Simulation summary

non-crystalline O$_{0.6}$Zn$_{0.2}$Sn$_{0.2}$, Mn dopant on a Sn site, average over sites; DFT-HSE06 (remark: this method failed its lab check; a learned potential made the glass); effective Hubbard U in charge state -1: 1.74 eV
non-crystalline N-Si (42.9 at.% Si, balance N), Ni dopant on a Si site, average over sites; DFT-HSE06 (remark: this method failed its lab check in oxides; a learned potential made the glass; only 1 of 6 sites gave a value); effective Hubbard U in charge state -1: 1.57 eV
non-crystalline O$_{0.6364}$Zr$_{0.1818}$Al$_{0.1818}$, Ag at an interstitial site, average over sites; DFT-HSE06 (remark: this method failed its lab check; a learned potential made the glass; only 2 of 6 sites gave a value); effective Hubbard U in charge state +2: 0.15 eV
non-crystalline O$_{0.6667}$Hf$_{0.1667}$Si$_{0.1667}$, Ni dopant on a Si site, average over sites; DFT-HSE06 (remark: this method failed its lab check; a learned potential made the glass; only 1 of 6 sites gave a value); effective Hubbard U in charge state -1: 1.44 eV
non-crystalline O$_{0.6364}$La$_{0.1818}$Si$_{0.1818}$, Pt at an interstitial site, average over sites; DFT-HSE06 (remark: this method failed its lab check; a learned potential made the glass; only 2 of 6 sites gave a value); effective Hubbard U in charge state +3: -1.02 eV
non-crystalline Al$_{0.4286}$O$_{0.4286}$N$_{0.1429}$, Cu at an interstitial site, average over sites; DFT-HSE06 (remark: this method failed its lab check in oxides; a learned potential made the glass); effective Hubbard U in charge state +1: 2.76 eV; effective Hubbard U in charge state 0: -0.37 eV
non-crystalline O$_{0.6667}$Ge$_{0.3333}$, C at an interstitial site, average over sites; DFT-HSE06 (remark: this method failed its lab check; a learned potential made the glass; only 3 of 6 sites gave a value); effective Hubbard U in charge state +1: -1.18 eV; effective Hubbard U in charge state -1: 0.06 eV
non-crystalline O$_{0.5714}$In$_{0.1429}$Ga$_{0.1429}$Zn$_{0.1429}$, Si dopant on an O site, average over sites; DFT-HSE06 (remark: this method failed its lab check; a learned potential made the glass; only 1 of 6 sites gave a value); effective Hubbard U in charge state -1: -0.99 eV